crystal  space group  case  functional  distance from the Rh atom to its nearest neighbour, As (charge +1) [Å]  displacement of the Rh atom from the lattice site (charge +1) [Å]  distance from the Rh atom to its nearest neighbour, As (charge 0) [Å]  displacement of the Rh atom from the lattice site (charge 0) [Å]  distance from the Rh atom to its nearest neighbour, As (charge -1) [Å]  displacement of the Rh atom from the lattice site (charge -1) [Å]
InAl3As4  P-43m  substitutional Rh on the Al site (Rh_{Al}), an ordered alloy  DD-RSH-CAM  2.40  0.02  2.40  0.15  2.48  0.01